DFT results

[r2SCAN] Ar at the Cu Σ3 (111)[11̄0] symmetric tilt GB (fcc), most stable site, one solute atom per 0.66 nm²: closest Ar-Cu separation at the solute atom = 2.64 Å, QTAIM charge of the Ar solute = -0.15 e, Ar solute Voronoi volume = 13.3 Å^3